compound  system  method  remark  result
Mo(C2H5)I3(a) → MoI3(a) + C2H5(a) on the molybdenum (110) surface  -  harmonic transition-state theory on rev-vdW-DF2  this method missed its lab check on barriers; a bond is so stretched that an adsorbate may be little more than its pieces; the barrier may be too low, as DFT didn't follow the whole path  log₁₀(k_−1/s⁻¹), reverse step, per site with θ = 1 for each reacting adsorbate, T = 300 °C 5.9
NH2/H-terminated AlN(10-10) (one NH2 on each surface Al, one H on each surface N)  band of the symmetric N-H stretch of weakly hydrogen-bonded NH2 bonded to Al (one mode per cell) at the reacting site after the step N-H* + Hf(NMe2)4 → N-Hf(NMe2)3* + HNMe2, supercell cross-section 0.9 nm²  GGA-PBEsol  the product may have lower forms  harm. freq. 3374 cm⁻¹
GaN:Ca,Zr (16.7 and 16.7 cat%, respectively), layered hexagonal structure with the layers fixed flat  relaxed lattice parameters and positions (zero stress), one Ga32Ca8Zr8N48 SQS, no configurational averaging  LDA  not checked against measurements  relative energy (wurtzite phase = 0) 213.6 meV per formula unit
an O vacancy with added F near the interface of amorphous HfO2 on amorphous InGaZn4O7  2.7 Å into the amorphous InGaZn4O7 from interface 1  HSE  one site in one model; includes a wider rearrangement of the stack; a lower structure may be missing; not checked against measurements  energy to release F to an interstitial site 6.1 Å into amorphous InGaZn4O7, Fermi level at the VBM of amorphous InGaZn4O7 1.10 eV; E_b (positive if bound) vs. interstitial F 6.1 Å into amorphous InGaZn4O7, E_F at mid-gap of amorphous InGaZn4O7 1.10 eV; F binding energy relative to interstitial F 6.1 Å into a-InGaZn4O7, positive if bound, E_F at the CBM of a-InGaZn4O7 1.10 eV